## N2O* → NO* + N* on EtCp-precovered Rh(111) (1.9 EtCp/nm²), slab area 1.57 × 10⁻¹⁴ cm² per cell
RPBE//rev-vdW-DF2 results
remark: the reactant is unbound in this method, so this means little
E_TS − E_IS, with the adsorbed reactant as initial state: 0.18 eV

## MoO2I2* → MoOI2* + O* on Mo(110) precovered with 10.7 O/nm², slab area 1.12 × 10⁻¹⁴ cm² per cell
rev-vdW-DF2 results
remark: this method missed its lab check on clean surfaces' barriers; the layer rearranges into a higher form than its reference, and a lower one may exist; it may split as it lands; the layer has a lower arrangement that the search missed; the barrier may be far too high, as the path may not begin at the reactant's lowest pose
E_TS − E_IS, with the adsorbed reactant as initial state: 0.63 eV